Computed values

When Hf3Co2Si3 (Cmcm) is calculated with r2SCAN+rVV10, the density of states N(E) averaged over approximately E_F ± 0.4 eV is 0.660 states/eV per atom.
We ran MACE-MPA-0 (machine-learned potential) on TiPdSi2 (Pmn21) and found that its average volume per atom is 14.2 Å³/atom.
We ran PBEsol on a (010)-oriented C5 Hf1 Ta2 V2 surface (No. 71) (4.4 Å film) and found that its E_vac − E_F is 3.44 eV.
When a (010)-oriented Ag1 Ca2 Ge1 surface (No. 38) (5.8 Å film) is calculated with PBEsol, the calculated E_gap is 0.00 eV.